amorphous-phase InGaZnO₄, O atom (bonded to 3 In and 1 Ga; 3.92 Å from the defect) at an O vacancy holding one H (charge +1; as H on metal; the missing O was bonded to 2 Ga and 1 Zn; nearest metals Ga at 1.8 Å, Zn at 2.0 Å, Ga at 2.8 Å, In at 2.9 Å and In at 3.4 Å) | LAK on r2SCAN geometries (remark: such values missed their lab check; a learned potential made the glass; includes a lasting rearrangement of the glass) | quadrupole coupling C_Q of ¹⁷O -2.33 MHz